Computed values

[r²SCAN] CaIr2Al5 (Immm): hyperbolic bandwidth = 0.00 eV, avg. Im ε_inter for λ from 800 to 2500 nm = 40
[r²SCAN] Nb4Pd (C2/m): hyperbolic bandwidth = 0.00 eV, avg. Im ε_inter for λ from 800 to 2500 nm = 76
[r²SCAN shifted to the HSE06 gap] Gd3YAl4O12 (Pm): optical absorption edge at 1 μm⁻¹ (direct transitions only) = 6.97 eV, calculated energy difference ΔE (absorption onset minus band gap) = 0.05 eV, optical absorption edge at 10 μm⁻¹ (direct transitions only) = 7.05 eV, α_direct at λ = 589 nm = 0.00 per μm, ideal solar conversion efficiency of a 0.5 micron thick PV cell without phonon-assisted absorption = 0.0 %
[r²SCAN+U] MnPuF6 (Fm-3m): magnitude of the Mn spin magnetic moment with spin-orbit coupling = 4.16 Bohr magnetons, magnitude of the Pu spin magnetic moment with spin-orbit coupling = 3.54 Bohr magnetons, net μ_spin (SOC) = 8.85 μB per formula unit
[r²SCAN] ScZn2 (P63/mmc): lightness in the CIE L*a*b* color space = 79, a* = -2, CIELAB b* = 13, metric chroma C*_ab = 13
[r²SCAN+rVV10] RbTl2ClF2 (P21/m): shortest Tl–F distance = 2.38 Å, shortest Rb–F distance = 2.73 Å, shortest Tl–Cl distance = 2.93 Å
[r²SCAN+U] Li8MnO6 (R-3): effective density of states in the valence band at 300 K = 1.8e+20 cm^-3, splitting between the top valence band and the next same-spin band = 0.09 eV, depth of the opposite-spin valence-band top below the VBM = 0.03 eV
[r²SCAN] CaNiAgGe2 (I-4m2): λ at the reflectance dip = 580 nm, reflectivity at the bottom of the spectral dip = 35 %
[r²SCAN] BaCaAg2Zn2 (P-3m1): reflectance (λ = 450 nm) = 70 %, reflectance (λ = 550 nm) = 69 %, reflectance (λ = 633 nm) = 66 %, reflectance (λ = 650 nm) = 67 %
[r²SCAN+U] Co-1212 (Sr2YCu2CoO7): bulk modulus B = 128 GPa
[r²SCAN+rVV10] Rb2LiCaCl5 (Cmc21): energy separation between the two highest valence bands = 0.00 eV
[r²SCAN+rVV10] Ag3SnTe3 (R-3): E_F-referenced center of mass of the occupied Te 5s partial DOS = -11.21 eV, Te 5p PDOS per atom integrated over occupied states = 4.5, E_F-referenced center of mass of the occupied Te 5p partial DOS = -2.63 eV
[r²SCAN+rVV10] C11H17Br2InN4OS (P-1): ΔE_hull = 209 meV atom⁻¹, cohesive energy (E_coh) = 4.40 eV atom⁻¹, ρ_calc = 2.20 g/cm³
[r²SCAN] Rh6ZnIn5 (Cmmm): formation energy per atom = -0.52 eV atom⁻¹
[r²SCAN+rVV10] C8H11Cl2CuN2 (P-1): single-crystal elastic constant C44 = 11.0 GPa, single-crystal elastic constant C55 = 9.7 GPa, single-crystal elastic constant C66 = 11.4 GPa, single-crystal elastic constant C14 = -3.2 GPa, single-crystal elastic constant C15 = -1.1 GPa, single-crystal elastic constant C16 = 6.5 GPa
[r²SCAN] AgZnMn4Se8 (F-43m): shortest Zn–Se distance = 2.47 Å, shortest Ag–Se distance = 2.54 Å, shortest Mn–Se distance = 2.54 Å